First-principles data

Calculations on an O atom (bonded to 1 In, 1 Ga and 1 Zn; 3.09 Å from the defect) at an O vacancy holding one H (charge +1; as H on metal; the missing O was bonded to 1 In, 1 Ga and 2 Zn; nearest metals Ga at 1.9 Å, Zn at 2.0 Å, In at 2.3 Å, Zn at 2.6 Å and Ga at 3.5 Å) in amorphous InGaZnO4 of low density (5.53 g/cm³) with r2SCAN meta-GGA (remark: such values missed their lab check; a learned potential made the glass) yield an electric quadrupole coupling constant C_Q of the O-17 nucleus of 5.05 MHz and an EFG asymmetry parameter η of 0.45.